{"formula": "InGaZnO4 in a low-density amorphous state at 4.75 g/cm³", "case": "O atom (neighbours Zn at 1.84 Å (which has 3 O), Zn at 1.91 Å (4 O), In at 2.02 Å (4 O)), defect-free, quenched sample 6, rearranged to a lower form, 1 eV broadening, energy scale calibrated to ZnO's measured peak", "xc": "r²SCAN with half a core hole", "remark": "not checked against measurements; a learned potential made the glass", "peak cross-section of the O K-edge absorption (1st of 3 peaks) [Mb]": 1.15, "peak cross-section of the O K-edge absorption (2nd of 3 peaks) [Mb]": 0.94, "peak cross-section of the O K-edge absorption (3rd of 3 peaks) [Mb]": 0.56}
{"formula": "amorphous In-Zn-O with In:Zn = 1:2", "case": "O atom (neighbours In at 2.09 Å (which has 5 O), In at 2.22 Å (6 O), In at 2.29 Å (6 O), In at 2.31 Å (6 O)), defect-free, quenched sample 6, 1 eV broadening, energy scale calibrated to ZnO's measured peak", "xc": "LAK with a full core hole on r²SCAN geometries", "remark": "not checked against measurements; a learned potential made the glass", "peak cross-section of the O K-edge absorption (1st of 2 peaks) [Mb]": 1.06, "peak cross-section of the O K-edge absorption (2nd of 2 peaks) [Mb]": 0.83}
{"formula": "amorphous In-Ga-O with In:Ga = 1:5", "case": "O atom (neighbours Ga at 1.96 Å (which has 4 O), Ga at 1.97 Å (4 O), In at 2.18 Å (5 O), In at 2.38 Å (6 O); 2.25 Å from the defect) at an O vacancy (charge +2; the missing O was bonded to 1 In and 2 Ga; nearest metals Ga at 2.1 Å, In at 2.3 Å, Ga at 3.1 Å, Ga at 3.5 Å and In at 3.6 Å), 1 eV broadening, energy scale calibrated to ZnO's measured peak", "xc": "r²SCAN with a full core hole", "remark": "not checked against measurements; a learned potential made the glass", "peak cross-section of the O K-edge absorption (1st of 3 peaks) [Mb]": 2.08, "peak cross-section of the O K-edge absorption (2nd of 3 peaks) [Mb]": 0.72, "peak cross-section of the O K-edge absorption (3rd of 3 peaks) [Mb]": 0.54}
{"formula": "amorphous In-Zn-O with In:Zn = 5:1", "case": "O atom (neighbours In at 2.11 Å (which has 5 O), In at 2.13 Å (6 O), In at 2.30 Å (5 O), In at 2.38 Å (6 O); 1.7 Å from the defect) at an O vacancy (charge +2; the missing O was bonded to 3 In; nearest metals In at 2.0 Å, In at 2.3 Å, In at 2.7 Å, In at 3.2 Å and In at 3.3 Å), 1 eV broadening, energy scale calibrated to ZnO's measured peak", "xc": "r²SCAN with half a core hole", "remark": "not checked against measurements; a learned potential made the glass", "peak cross-section of the O K-edge absorption (1st of 3 peaks) [Mb]": 1.36, "peak cross-section of the O K-edge absorption (2nd of 3 peaks) [Mb]": 0.81, "peak cross-section of the O K-edge absorption (3rd of 3 peaks) [Mb]": 0.73}